cubic InNiSn in F-43m was studied in r2SCAN, where its a-axis length equals 6.168 Å. Within TM, a Nb_{Zr} center in cubic ZrAu2Al in Fm-3m (1/8 substitution) is found to have an electronic density of states near the Fermi level (within about 0.4 eV) of 0.441 states/eV per atom. A vanadium-for-Ti substitution in rhombohedral Cr2TiTa2C5 in R3m (1/4 substitution) was studied in PBEsol+DMFT (remark: not the ground state), where its largest local d moment surviving at long times in the paramagnet equals 1.511 μB and its largest unscreened (instantaneous) d-shell local moment equals 2.336 μB. orthorhombic Li5AgCu in Imm2 was studied in HSE06, where its calculated band gap Eg equals 0.00 eV. A Va_{U}^0 center in orthorhombic UCo2Si2 in Fmmm (30 atoms/cell) was studied in PBEsol (remark: doubtful), where its electronic density of states near the Fermi level (within about 0.4 eV) equals 1.471 states/eV per atom, its total magnetization of the cell equals 2.249 μB and its maximum site-projected spin moment equals 1.331 μB. MnCoAl in P4/nmm was studied in PBEsol, where its net magnetization equals 0.52 Bohr magnetons per atom. Within HSE06, a thin (10-10)-oriented layer of Cu5Al (~8 Å thick ({11-20} of the parent hexagonal lattice), outermost Cu replaced by Ru) is found to have a WF of 4.82 eV. Within r2SCAN, the (100) surface of MoRh2Co in I4/mmm (3.8 Å film) is found to have a mean nearest-neighbour distance of 2.536 Å, a z_max − z_min of the slab's atomic positions of 1.859 Å and a shortest interatomic contact of 2.514 Å. Within HSE06, a neutral Si-on-Co antisite in FeCoHfSi2 in I-4m2 (25-atom cell, from the pure elements) (remark: doubtful: it includes the strain energy of another functional's geometry) is found to have an E_f of 1.79 eV. A free-standing 2D crystal of monoclinic SnGeBi4Te8 in Cm (1 monolayer) was studied in MACE-MPA-0+D3(BJ) (machine-learned potential), where its formation energy equals -0.16 eV atom⁻¹. orthorhombic Pb6Te3Se2S in Pmm2 was studied in GAM (remark: doubtful: the cells may differ in a second way, such as a distortion that only some of them made, so their differences needn't come from the stated change), where its formation energy equals -0.36 eV atom⁻¹. Within r2SCAN+rVV10, a Va_{N}^0 center in trigonal V4CP2N in P-3m1 (supercell size: 32 atoms, reference: pure elements) is found to have an E_f of 1.77 eV. A Sr_{Ba} center (site 2 of 2) in orthorhombic Ba2Bi2O7 in Imma (1/8 substitution) was studied in r2SCAN, where its energy of substitution equals -0.06 eV. tetragonal Np2Pt2In(100) in P4/mbm (11.4-Å-thick slab) was studied in PBEsol, where its electronic density of states near the Fermi level (within about 0.2 eV) equals 2.966 states/eV per atom, its near-EF spin polarization equals 82.53 % and its maximum site-projected spin moment equals 3.949 μB. Within HSE06+D3(BJ), a H_{i}^0 center in hexagonal WMoS4 in P-6m2 (supercell size: 24 atoms, reference: pure elements) (remark: doubtful: it includes the strain energy of another functional's geometry) is found to have an E_f of 1.85 eV. Within HSE06, a C_{i}^0 center in tetragonal Sc3Ru2Au in P4/mmm (supercell size: 24 atoms, reference: pure elements) (remark: doubtful: it includes the strain energy of another functional's geometry) is found to have an E_f of 0.64 eV. tetragonal Nb5Cr4Fe(101) in P4/mmm (12.0-Å-thick slab) was studied in PBEsol, where its specific surface energy equals 3.10 J/m². monoclinic CdBe2Se3 in Cc was studied in HSE06, where its average electron effective mass equals 0.22 m0. Within PBEsol, the (110) surface of CdPo in F-43m (7.1 Å film) is found to have a specific surface energy of 0.23 J/m². Within MS2, monoclinic HfS2Cl2 in C2/m (remark: doubtful: it includes the strain energy of another functional's geometry) is found to have a formation energy of -1.46 eV atom⁻¹. Within r2SCAN+SOC, hexagonal Y2PTe(11-20) in P6_3/mmc (6.1-Å-thick slab) is found to have an electronic density of states near the Fermi level (within about 0.2 eV) of 0.573 states/eV per atom. monoclinic CdZn3Te4(010) in Cm (4.4-Å-thick slab) was studied in CHGNet 0.3.0+D3(BJ) (machine-learned potential), where its specific surface energy equals 0.26 J/m². Within HSE12s, monoclinic Pd2Au6Al(110) in C2/m (11.6-Å-thick slab) is found to have an electronic density of states near the Fermi level (within about 0.2 eV) of 0.278 states/eV per atom. Ni substituting for Ge in Zr4Co7Ge6 in Im-3m (1 in 12) was studied in HSE06, where its electronic density of states near the Fermi level (within about 0.4 eV) equals 0.160 states/eV per atom. Within r2SCANh, a vanadium-for-Cr substitution (6-fold site) in triclinic Cr3AgO8 in P-1 (1/9 substitution) is found to have a calculated width of the largest electronic gap close to EF of 1.522 eV, a calculated electronic gap between occupied and empty levels of 1.522 eV, a total magnetization of the cell of 8 μB and a maximum site-projected spin moment of 2.501 μB. monoclinic CsAsH(010) in C2/m (14.1-Å-thick slab) was studied in PBEsol, where its conduction band minimum below the vacuum level equals 2.32 eV. Within r2SCAN, the (110) surface of W4Mo3 in C2/m (4.3 Å film) is found to have a calculated band gap Eg of 0.00 eV. hexagonal Nb2CN(11-20) in P-6m2 (4.5-Å-thick slab) was studied in HSE06, where its calculated band gap Eg equals 0.00 eV. A free-standing 2D crystal of monoclinic HfZrS4 in C2/c (1 monolayer) was studied in HISS+SOC, where its calculated direct gap Eg,dir equals 2.407 eV. Within rev-vdW-DF2, the (010) surface of Ge5S2Se2Te in Cm (3.9 Å film) is found to have an ionisation energy of 4.92 eV. A Ge_{Au}^0 center (4-fold site) in trigonal Ba2Au6Ge3 in P31m (supercell size: 33 atoms, reference: pure elements) was studied in r2SCAN, where its E_f equals 0.13 eV. Within HSE06, an Al_{In}^0 center in orthorhombic InAl3N4 in Cmmm (32 atoms/cell) is found to have a calculated width of the largest electronic gap close to EF of 4.429 eV and a calculated electronic gap between occupied and empty levels of 4.429 eV.